Within r²SCAN shifted to the HSE06 gap, Li2Cr2TiS6 [C2/m] is found to have a refractive index at 589 nm (nearly perpendicular to the ab plane) of 2.93, a refractive index at 589 nm (along b) of 4.20 and a refractive index at 589 nm (at 5° from a) of 4.59.
Within r²SCAN shifted to the HSE06 gap, rhombohedral BaMgO8S2 [R-3, #148] is found to have a refractive index at 589 nm (across c) of 1.66 and a refractive index at 589 nm (along c) of 1.64.